We ran DFT (r2SCAN) on an O atom (bonded to 3 Ga; to 2 Ga without the defect; 3.55 Å from the defect) at an O vacancy (charge +2; the missing O was bonded to 3 Ga; nearest metals Ga at 1.4 Å, Ga at 2.2 Å, Ga at 2.4 Å, Ga at 3.4 Å and Ga at 3.5 Å) in amorphous In-Ga-O with In:Ga = 1:5 (remark: such values missed their lab check; a learned potential made the glass; the structure isn't a minimum in HSE06; includes a lasting rearrangement of the glass) and found that its quadrupole coupling C_Q of ¹⁷O is 4.92 MHz and its field-gradient asymmetry η is 0.49.
When an O atom (bonded to 2 In and 1 Ga; to 1 In and 2 Ga without the defect; 2.79 Å from the defect) at interstitial H (charge +1; as a hydroxyl; nearest metals In at 2.6 Å, In at 2.7 Å, In at 2.7 Å, Ga at 2.8 Å and In at 3.0 Å) in amorphous In-Ga-Zn-O (In:Ga:Zn = 3:2:1) is calculated with LAK on r2SCAN geometries (remark: such values missed their lab check; a learned potential made the glass), the quadrupole coupling C_Q of ¹⁷O is 4.48 MHz.
We ran LAK on r2SCAN geometries on an O atom (bonded to 3 In; to 4 In without the defect; 1.73 Å from the defect) at an O vacancy (charge 0; the missing O was bonded to 3 In; nearest metals In at 2.1 Å, In at 2.2 Å, In at 2.8 Å, In at 3.6 Å and In at 3.6 Å) in amorphous In-Ga-Zn oxide (In:Ga:Zn = 10:1:1) (remark: such values missed their lab check; a learned potential made the glass; it may ionize in a larger cell; includes a lasting rearrangement of the glass) and found that its quadrupole coupling C_Q of ¹⁷O is 4.38 MHz.
We ran LAK on r2SCAN geometries on an O atom (bonded to 3 Ga at 1.82 to 1.95 Å) in amorphous Ga<sub>2</sub>O<sub>3</sub> (a-Ga<sub>2</sub>O<sub>3</sub>) (undefected host, quenched structure no. 6) (remark: such values missed their lab check; a learned potential made the glass) and found that its quadrupole coupling C_Q of ¹⁷O is 4.30 MHz.
We ran LAK on r2SCAN geometries on an O atom (bonded to 1 In and 3 Zn; 2.52 Å from the defect) at interstitial H (charge -1; as H on metal; nearest metals Zn at 1.6 Å, Zn at 1.7 Å, In at 3.0 Å, Zn at 3.0 Å and In at 3.1 Å) in amorphous In-Zn-O with In:Zn = 1:3 (remark: such values missed their lab check; a learned potential made the glass; the structure isn't a minimum in HSE06; usually not the lowest form at this charge) and found that its quadrupole coupling C_Q of ¹⁷O is -0.33 MHz.
When an O atom (bonded to 3 In and 1 Ga at 2.00 to 2.31 Å) in amorphous In-Ga-Zn oxide (In:Ga:Zn = 3:1:1) (defect-free, quenched sample 6) is calculated with LAK on r2SCAN geometries (remark: such values missed their lab check; a learned potential made the glass), the quadrupole coupling C_Q of ¹⁷O is 2.68 MHz.
We ran DFT (r2SCAN) on an O atom (bonded to 1 In and 2 Zn; 3.83 Å from the defect) at an O vacancy with one H 2.3 Å away (charge -1; as H on metal; the missing O was bonded to 2 In and 1 Zn; the metals nearest to the vacant site are In at 1.6 Å, In at 1.8 Å, Zn at 2.3 Å, Zn at 2.8 Å and Zn at 3.3 Å) in amorphous In-Ga-Zn oxide (In:Ga:Zn = 2:1:2) (remark: such values missed their lab check; a learned potential made the glass; metals trap two of the electrons, and in HSE06 such forms are almost never as stable as charge +1) and found that its quadrupole coupling C_Q of ¹⁷O is 4.68 MHz and its field-gradient asymmetry η is 0.61.
When an O atom (bonded to 2 In and 1 Ga; 2.88 Å from the defect) at an O vacancy holding one H (charge +1; as H on metal; the missing O was bonded to 1 In and 2 Ga; nearest metals Ga at 1.9 Å, In at 2.2 Å, Ga at 2.3 Å, Ga at 3.1 Å and Ga at 3.7 Å) in amorphous In-Ga-O with In:Ga = 1:2 is calculated with HSE06 on r2SCAN geometries (remark: such values missed their lab check; a learned potential made the glass), the quadrupole coupling C_Q of ¹⁷O is 6.29 MHz.
When an O atom (bonded to 2 In and 2 Zn; 3.38 Å from the defect) at interstitial H (charge -1; as a hydroxyl; nearest metals In at 2.2 Å, Zn at 2.3 Å, Zn at 2.3 Å, Zn at 2.5 Å and Zn at 2.8 Å) in amorphous In-Zn-O with In:Zn = 1:1 is calculated with HSE06 on r2SCAN geometries (remark: such values missed their lab check; a learned potential made the glass; it may ionize in a larger cell; metals trap two of the electrons, and in HSE06 such forms are almost never as stable as charge +1), the quadrupole coupling C_Q of ¹⁷O is 3.29 MHz.
We ran DFT (r2SCAN) on an O atom (bonded to 2 In and 2 Zn; 3.41 Å from the defect) at an O vacancy with one H 2.9 Å away (charge -1; as H on metal; the missing O was bonded to 4 Zn; the metals nearest to the vacant site are Zn at 1.5 Å, Zn at 1.6 Å, Zn at 1.8 Å, Zn at 2.3 Å and Zn at 3.2 Å) in amorphous In-Zn oxide (In:Zn = 1:2) (remark: such values missed their lab check; a learned potential made the glass; it may ionize in a larger cell; metals trap two of the electrons, and in HSE06 such forms are almost never as stable as charge +1) and found that its quadrupole coupling C_Q of ¹⁷O is 1.83 MHz and its field-gradient asymmetry η is 0.72.
We ran LAK on r2SCAN geometries on an O atom (bonded to 4 Zn; 3.54 Å from the defect) at an O vacancy holding one H (charge +1; as H on metal; the missing O was bonded to 1 In and 3 Zn; nearest metals Zn at 2.1 Å, Zn at 2.2 Å, Zn at 2.4 Å, In at 2.4 Å and Zn at 3.1 Å) in amorphous In-Zn oxide (In:Zn = 1:5) (remark: such values missed their lab check; a learned potential made the glass; the sign means little, as η is near 1) and found that its quadrupole coupling C_Q of ¹⁷O is 1.90 MHz.
We ran LAK on r2SCAN geometries on an O atom (bonded to 1 In, 1 Ga and 1 Zn; 3.08 Å from the defect) at an O vacancy (charge 0; the missing O was bonded to 1 In, 1 Ga and 1 Zn; nearest metals Ga at 1.7 Å, Zn at 1.7 Å, In at 2.2 Å, In at 3.0 Å and Zn at 3.3 Å) in amorphous In-Ga-Zn oxide (In:Ga:Zn = 2:1:3) (remark: such values missed their lab check; a learned potential made the glass; the sign means little, as η is near 1) and found that its quadrupole coupling C_Q of ¹⁷O is 5.14 MHz.
We ran DFT (r2SCAN) on an O atom (bonded to 1 In, 1 Ga and 2 Zn; 3.15 Å from the defect) at an O vacancy holding one H (charge -1; as H on metal; the missing O was bonded to 2 Ga and 2 Zn; nearest metals Ga at 1.6 Å, Zn at 1.7 Å, Zn at 2.0 Å, Ga at 2.5 Å and Zn at 3.4 Å) in amorphous InGaZnO<sub>4</sub> cooled from the melt at 3 K/ps (remark: such values missed their lab check; a learned potential made the glass; it may ionize in a larger cell; metals trap two of the electrons, and in HSE06 such forms are almost never as stable as charge +1) and found that its quadrupole coupling C_Q of ¹⁷O is -2.83 MHz and its field-gradient asymmetry η is 0.51.
When an O atom (bonded to 2 Ga and 1 Zn; 3.70 Å from the defect) at interstitial H (charge +1; as a hydroxyl; nearest metals Ga at 2.4 Å, Ga at 2.4 Å, Ga at 2.6 Å, Zn at 2.7 Å and Zn at 3.1 Å) in amorphous Ga-Zn-O with Ga:Zn = 5:1 is calculated with HSE06 on r2SCAN geometries (remark: such values missed their lab check; a learned potential made the glass), the quadrupole coupling C_Q of ¹⁷O is 3.85 MHz.
When an O atom (bonded to 2 Ga and 1 Zn; to 2 Ga and 2 Zn without the defect; 2.98 Å from the defect) at interstitial H (charge -1; as H on metal; nearest metals Zn at 1.6 Å, Zn at 1.8 Å, Zn at 2.9 Å, In at 3.3 Å and Ga at 3.5 Å) in amorphous In-Ga-Zn oxide (In:Ga:Zn = 1:2:1) is calculated with DFT (r2SCAN) (remark: such values missed their lab check; a learned potential made the glass; usually not the lowest form at this charge; includes a lasting rearrangement of the glass), the quadrupole coupling C_Q of ¹⁷O is 5.01 MHz and the field-gradient asymmetry η is 0.06.
When an O atom (bonded to 4 In; 3.27 Å from the defect) at an O vacancy (charge 0; the missing O was bonded to 4 In; nearest metals In at 2.0 Å, In at 2.0 Å, In at 2.5 Å, In at 2.6 Å and In at 3.3 Å) in amorphous In-Zn-O with In:Zn = 2:1 is calculated with HSE06 on r2SCAN geometries (remark: such values missed their lab check; a learned potential made the glass; it may ionize in a larger cell; includes a lasting rearrangement of the glass), the quadrupole coupling C_Q of ¹⁷O is 2.34 MHz.
We ran DFT (r2SCAN) on an O atom (bonded to 1 Ga and 3 Zn; to 1 Ga and 2 Zn without the defect; 3.74 Å from the defect) at an O vacancy holding two H (charge +2; as one H on metal and a hydroxyl; the missing O was bonded to 4 Zn; nearest metals Zn at 1.8 Å, Zn at 1.9 Å, Zn at 2.1 Å, Zn at 2.4 Å and Zn at 3.4 Å) in amorphous Ga-Zn-O with Ga:Zn = 1:2 (remark: such values missed their lab check; a learned potential made the glass) and found that its quadrupole coupling C_Q of ¹⁷O is 3.69 MHz and its field-gradient asymmetry η is 0.88.
We ran r2SCAN with semicore states on an O atom (bonded to 2 In and 1 Ga at 1.87 to 2.10 Å) (the lower in coupling of 2 such) in amorphous In-Ga-O with In:Ga = 2:1 (undefected host, quenched structure no. 6) (remark: such values missed their lab check; a learned potential made the glass) and found that its quadrupole coupling C_Q of ¹⁷O is 4.51 MHz.
When an O atom (bonded to 1 In and 2 Ga; 2.90 Å from the defect) at an O vacancy (charge +2; the missing O was bonded to 1 In, 1 Ga and 2 Zn; nearest metals Ga at 1.9 Å, Zn at 2.3 Å, Zn at 2.3 Å, In at 2.8 Å and Zn at 3.4 Å) in amorphous In-Ga-Zn-O (In:Ga:Zn = 1:3:2) is calculated with DFT (r2SCAN) (remark: such values missed their lab check; a learned potential made the glass), the quadrupole coupling C_Q of ¹⁷O is 5.03 MHz and the field-gradient asymmetry η is 0.57.
When an O atom (neighbours Ga at 1.94 Å (which has 4 O), In at 2.10 Å (5 O), In at 2.16 Å (6 O); 1.68 Å from the defect) at an O vacancy (charge +2; the missing O was bonded to 4 In; nearest metals In at 2.3 Å, In at 2.4 Å, In at 2.4 Å, Zn at 2.8 Å and In at 3.3 Å) in amorphous In-Ga-Zn-O (In:Ga:Zn = 1:1:2) is calculated with HSE06 on r2SCAN geometries (remark: such values missed their lab check; a learned potential made the glass; includes a lasting rearrangement of the glass; the sign means little, as η is near 1), the quadrupole coupling C_Q of ¹⁷O is 2.93 MHz and the field-gradient asymmetry η is 0.81.
We ran LAK on r2SCAN geometries on an O atom (bonded to 1 In and 2 Ga; 1.85 Å from the defect) at an O vacancy (charge +2; the missing O was bonded to 3 Ga; nearest metals Ga at 2.3 Å, Ga at 2.3 Å, Ga at 2.9 Å, Zn at 3.0 Å and Ga at 3.0 Å) in amorphous In-Ga-Zn-O (In:Ga:Zn = 1:4:1) (remark: such values missed their lab check; a learned potential made the glass; includes a lasting rearrangement of the glass; the sign means little, as η is near 1) and found that its quadrupole coupling C_Q of ¹⁷O is -4.33 MHz.
We ran LAK on r2SCAN geometries on an O atom (bonded to 1 Ga and 3 Zn at 1.86 to 2.08 Å) in amorphous In-Ga-Zn-O (In:Ga:Zn = 1:3:6) (undefected host, quenched structure no. 6) (remark: such values missed their lab check; a learned potential made the glass) and found that its quadrupole coupling C_Q of ¹⁷O is -2.99 MHz.
When an O atom (bonded to 1 In and 2 Ga at 1.83 to 2.16 Å) in amorphous In-Ga-Zn oxide (In:Ga:Zn = 2:1:1) (defect-free, quenched sample 8) is calculated with LAK on r2SCAN geometries (remark: such values missed their lab check; a learned potential made the glass), the quadrupole coupling C_Q of ¹⁷O is 4.21 MHz.
When an O atom (bonded to 2 Ga and 1 Zn; 3.11 Å from the defect) at an O vacancy holding one H (charge +1; as H on metal; the missing O was bonded to 1 Ga and 2 Zn; nearest metals Zn at 2.0 Å, Ga at 2.1 Å, Zn at 2.3 Å, Ga at 2.9 Å and Ga at 3.2 Å) in amorphous Ga-Zn oxide (Ga:Zn = 1:1) is calculated with LAK on r2SCAN geometries (remark: such values missed their lab check; a learned potential made the glass; the sign means little, as η is near 1), the quadrupole coupling C_Q of ¹⁷O is -3.58 MHz.